{"compound": "Y2Ga3AlN6", "space_group": "P3m1", "method": "GGA-PBEsol", "direction-averaged hole mass mh (harmonic mean) [m₀]": 0.649}
{"compound": "rutile TiO2", "method": "GGA-PBEsol", "direction-averaged hole mass mh (harmonic mean) [m₀]": 2.925, "experimental value": "TiO2 (anatase, I41/amd): hole mass 0.8 m_e"}
{"compound": "LiSbO2", "space_group": "R-3m", "method": "LDA", "direction-averaged hole mass mh (harmonic mean) [m₀]": 1.031}
{"compound": "SnPtS4", "system": "sheet, +2% uniaxial strain along a shortest lattice vector", "method": "GLLB-SC", "direction-averaged hole mass mh (harmonic mean) [m₀]": 0.559}
{"compound": "Zn6MoWN8", "space_group": "Pm", "system": "+1.5% biaxial strain in the (010) plane, other dimensions held", "method": "GGA-PBEsol", "direction-averaged hole mass mh (harmonic mean) [m₀]": 1.403, "energy difference ΔE with respect to the unstrained lattice [meV per atom]": 5.706, "avg. in-plane stress (+ = tension) [GPa]": 5.120}
{"compound": "HfSnO4", "space_group": "P-4m2", "method": "mBJ", "direction-averaged hole mass mh (harmonic mean) [m₀]": 1.797}
{"compound": "LiAgF2", "space_group": "Cm", "system": "-2.4% uniaxial strain along [100], other dimensions held", "method": "GGA-PBEsol", "remark": "doubtful: the differences between the cells may be largely numerical noise or rounding", "direction-averaged hole mass mh (harmonic mean) [m₀]": 7.180}
{"compound": "AlIn4GaTe3Se3", "system": "nanosheet, -0.75% biaxial strain in its plane", "method": "GGA-PBEsol", "remark": "doubtful", "direction-averaged hole mass mh (harmonic mean) [m₀]": 2.957}
{"compound": "Sc3Ga2Al3N8", "space_group": "Pm", "method": "GGA-PBEsol", "remark": "doubtful", "direction-averaged hole mass mh (harmonic mean) [m₀]": 4.980}
{"compound": "CdHgCl2Br2", "space_group": "P21/m", "method": "PBE+D3(BJ)", "remark": "doubtful", "direction-averaged hole mass mh (harmonic mean) [m₀]": 1.199}
{"compound": "Ga3AlN4", "space_group": "Pm", "system": "+2.4% uniaxial strain along [010], other dimensions held", "method": "vdW-DF-C09", "direction-averaged hole mass mh (harmonic mean) [m₀]": 0.619}
{"compound": "NbVO5", "space_group": "Cm", "method": "r²SCAN", "direction-averaged hole mass mh (harmonic mean) [m₀]": 2.061}
{"compound": "Ba3Zr2O7", "space_group": "I4/mmm", "method": "GGA-PBEsol", "remark": "doubtful", "direction-averaged hole mass mh (harmonic mean) [m₀]": 1.433}
{"compound": "double perovskite Ba2YNbO6", "system": "+2% biaxial strain in the (111) plane", "method": "rev-vdW-DF2", "remark": "doubtful: the result may have an error that comes from the set-up or the analysis", "direction-averaged hole mass mh (harmonic mean) [m₀]": 1.411}
{"compound": "LuGaAl2O6", "space_group": "R3", "method": "LAK", "remark": "doubtful", "direction-averaged hole mass mh (harmonic mean) [m₀]": 3.140}
{"compound": "γ-GaSe", "space_group": "R3m", "method": "MS2", "direction-averaged hole mass mh (harmonic mean) [m₀]": 0.274, "experimental value": "GaSe (phase not stated): hole mass 0.5 m_e (density-of-states, approximate value, p-type, Hall constant)"}
{"compound": "NaZnHCl2", "space_group": "Pmmm", "method": "GGA-PBE", "direction-averaged hole mass mh (harmonic mean) [m₀]": 1.266}
{"compound": "GaB2N2P", "space_group": "Amm2", "system": "on the lattice of AlB2N2P", "method": "rVV10", "remark": "doubtful", "direction-averaged hole mass mh (harmonic mean) [m₀]": 0.803}
{"compound": "SnSSe", "system": "nanosheet, -2.4% uniaxial strain along a shortest lattice vector", "method": "optB88-vdW", "direction-averaged hole mass mh (harmonic mean) [m₀]": 0.345, "energy difference ΔE with respect to the unstrained lattice [meV per atom]": 4.891, "uniaxial stress (tension positive) [N/m]": -1.600}
{"compound": "SrCuF3", "space_group": "P2/m", "method": "mBJ", "remark": "doubtful", "direction-averaged hole mass mh (harmonic mean) [m₀]": 6.155}
{"compound": "GeSi2N4", "space_group": "Cc", "system": "-3% biaxial strain in the (001) plane", "method": "GGA-PBEsol", "remark": "doubtful", "direction-averaged hole mass mh (harmonic mean) [m₀]": 1.232}
{"compound": "PtPdSe2S2", "space_group": "P2_1/c", "system": "+1.6% biaxial strain in the (001) plane", "method": "GGA-PBEsol", "direction-averaged hole mass mh (harmonic mean) [m₀]": 0.717, "energy difference ΔE with respect to the unstrained lattice [meV per atom]": 3.713, "avg. in-plane stress (+ = tension) [GPa]": 1.813}
{"compound": "BaPbHf2O6", "space_group": "P4/mmm", "system": "at 7.5 GPa", "method": "r2SCAN+rVV10", "remark": "doubtful", "direction-averaged hole mass mh (harmonic mean) [m₀]": 1.549}
{"compound": "HfZr2SiO8", "space_group": "Pmm2", "method": "RPBE", "direction-averaged hole mass mh (harmonic mean) [m₀]": 1.400}